When MoF6 on clean Rh(111) (coverage 1.01 per nm², intact) is calculated with vdW-DF2, the shortest bond from adsorbate Mo to surface Rh is 2.37 Å.